DFT results

formula; space group; system; method; remark; adsorption energy per Cl atom (against ½ Cl2, negative if bound, without zero-point energy) [eV]
RuAl; Pm-3m; freestanding 0.63-nm-thick (110)-oriented thin film, slab of 3 atomic layers, ordered Cl adlayer (7.9 atoms/nm²) on the top surface; RPBE on rescaled r²SCAN geometries; "not checked against measurements; the adsorbed atoms are so close that they probably repel and overlap"; -1.55